1. InAlSe$_{2}$ in I-42d: DFT (PBEsol) hole effective mass m$_{h}$* harmonically averaged over directions 0.431 m_0, single-crystal elastic constant C11 69.06 GPa, single-crystal elastic constant C12 43.78 GPa, single-crystal elastic constant C13 20.28 GPa, single-crystal elastic constant C33 25.23 GPa
2. Sn$_{3}$In$_{2}$Se$_{3}$Te$_{3}$ in C2/m: DFT (PBEsol) calculated E$_{gap}$ 0.00 eV
3. C$_{7}$H$_{6}$FN$_{3}$O$_{4}$S$_{2}$ in P1, -1.2% biaxial strain in the (001) plane: rVV10 (remark: doubtful: the cell isn't fully relaxed) CBM effective mass 5.26 m_0
4. Ti$_{2}$PtNiGe$_{2}$ in R3m: DD-r²SCANH calculated direct band gap 1.547 eV
5. In$_{6}$GaP$_{7}$ in R3: DFT (PBEsol) calculated E$_{gap}$ 0.70 eV
6. Pb$_{2}$Cd$_{3}$SeTe$_{4}$ in I4mm, on the lattice of Pb2Zn3SeTe4: DFT (r2SCAN) electronic DOS in a window of about ±0.2 eV centered on the Fermi energy 0.160 states/eV per atom
7. La$_{4}$GeAsTe$_{2}$ in P2/m, +0.5% biaxial strain in the (010) plane: hybrid DFT (HSE06) calculated E$_{gap}$ 0.00 eV
8. Ba$_{2}$SnTiO$_{6}$ in Fm-3m, -4.5% uniaxial strain along [110]: DFT (r2SCAN) average volume per atom 13.1 Å3/atom
9. HfZr$_{2}$Pt$_{4}$Ge$_{4}$ in Immm, at 2 GPa: DFT (r2SCAN) lattice parameter a 4.076 angstrom, unit-cell parameter b 6.869 angstrom, cell parameter along the c axis 13.33 angstrom, mass per unit volume 12.74 g/cm³, average nearest-neighbor distance 2.569 angstrom, shortest Zr–neighbor distance in the first coordination shell 2.925 angstrom
10. YbCl2 in P-3m1: TM (remark: 4f levels left out) hole effective mass m$_{h}$* harmonically averaged over directions 1.540 m_0
11. PdGeS in Pca21, +1.5% biaxial strain in the (010) plane: hybrid DFT (HSE06) lattice parameter a 5.964 angstrom, unit-cell parameter b 5.898 angstrom, cell parameter along the c axis 5.929 angstrom, mass per unit volume 6.723 g/cm³, average nearest-neighbor distance 2.358 angstrom, shortest Ge–neighbor distance in the first coordination shell 2.302 angstrom
12. CsGaCdCl$_{6}$ in P312: DFT-LDA average volume per atom 28.8 Å3/atom
13. W$_{2}$Ru in I4/mmm: PET-OMAD-S (machine-learned potential) average volume per atom 15.2 Å3/atom
14. CsClF$_{2}$ in P6$_{3}$/mmc: BLYP single-crystal elastic constant C33 20.13 GPa, single-crystal elastic constant C44 0.33 GPa, polycrystalline Poisson's ratio ν (Hill average) 0.445
15. HfZr$_{3}$Pt$_{4}$Pd$_{8}$ in I4/mmm: PET-OMat-S (machine-learned potential) average volume per atom 16.3 Å3/atom
16. Nb$_{2}$TaSiGe$_{5}$ in C2: PET-MAD-S 1.6 (machine-learned potential) ΔE$_{f}$ -0.31 eV/atom